Calculated properties

Al$_2$Se$_2$S (Cm, monoclinic) by rVV10 -> min. optical phonon freq. at Γ (imag. as negative) 53.25 cm^-1
YSc2GaN4 (Cmmm) by PBEsol -> min. optical phonon freq. at Γ (imag. as negative) 60.91 cm^-1